DFT results

* inverse perovskite InLa₃O: linear response in PBEsol electron-phonon coupling constant λ 0.31
* Zr4In5 (space group I4/mmm): linear response in r2SCAN electron-phonon coupling constant λ 1.02